V<sub>2</sub>Cu (Immm) by Meep, on r2SCAN → WGP extinction ratio at 365 nm 33.8 dB, WGP transmittance at 365 nm 67 %
CrNi12Si3 (P4/mmm) by Meep, on r2SCAN → WGP extinction ratio at 365 nm 23.2 dB, WGP transmittance at 365 nm 66 %
Sc<sub>7</sub>Ge<sub>2</sub>Te<sub>2</sub> (Imm2) by Meep, on r2SCAN → WGP extinction ratio at 365 nm 21.6 dB, WGP transmittance at 365 nm 66 %
MoSi2-type FeAl<sub>2</sub> by Meep, on r2SCAN → WGP extinction ratio at 365 nm 39.1 dB, WGP transmittance at 365 nm 63 %
NdAgHg (P-6m2) by Meep, on r2SCAN+rVV10 → WGP extinction ratio at 365 nm 20.0 dB, WGP transmittance at 365 nm 64 %
NbTe<sub>5</sub> (Cmcm) by Meep, on r2SCAN → WGP extinction ratio at 365 nm 28.3 dB, WGP transmittance at 365 nm 65 %
NaHgIn (P-6m2) by Meep, on r2SCAN → WGP extinction ratio at 365 nm 23.7 dB, WGP transmittance at 365 nm 70 %
Ca<sub>2</sub>Co<sub>3</sub>O<sub>8</sub> (P-1) by Meep, on r2SCAN+U with the gap of HSE06 → WGP extinction ratio at 365 nm 10.7 dB, WGP transmittance at 365 nm 80 %
ThHg2 (P63/mmc) by Meep, on r2SCAN → WGP extinction ratio at 365 nm 26.3 dB, WGP transmittance at 365 nm 65 %
MnFe<sub>3</sub>O<sub>5</sub> (Cmcm) by Meep, on r2SCAN+U with the gap of HSE06 → WGP extinction ratio at 365 nm 8.3 dB, WGP transmittance at 365 nm 82 %
La<sub>2</sub>TcFeSi<sub>2</sub> (P-4m2) by Meep, on r2SCAN → WGP extinction ratio at 365 nm 29.1 dB, WGP transmittance at 365 nm 65 %
Hf<sub>2</sub>TiC<sub>2</sub> (C2/m) by Meep, on r2SCAN → WGP extinction ratio at 365 nm 24.1 dB, WGP transmittance at 365 nm 66 %
MgB6 (Pm-3m) by Meep, on r2SCAN with the gap of HSE06 → WGP extinction ratio at 365 nm 5.7 dB, WGP transmittance at 365 nm 87 %
TaMnCo<sub>4</sub> (F-43m) by Meep, on r2SCAN → WGP extinction ratio at 365 nm 36.3 dB, WGP transmittance at 365 nm 66 %
NiZn<sub>5</sub> (P-62m) by Meep, on r2SCAN+rVV10 → WGP extinction ratio at 365 nm 31.3 dB, WGP transmittance at 365 nm 71 %
Ca<sub>2</sub>TiRuO<sub>6</sub> (P2<sub>1</sub>/c) by Meep, on r2SCAN → WGP extinction ratio at 365 nm 12.3 dB, WGP transmittance at 365 nm 71 %